Computed values

glassy Co–Y–B (70 at.% Co, 18 at.% Y and 12 at.% B) by r2SCAN meta-GGA (remark: a learned potential made the glass) -> mass density (ρ) 7.170 g/cm³, mean coordination 11.7, mean bond length 2.631 Å, energy of formation -0.0146 eV atom⁻¹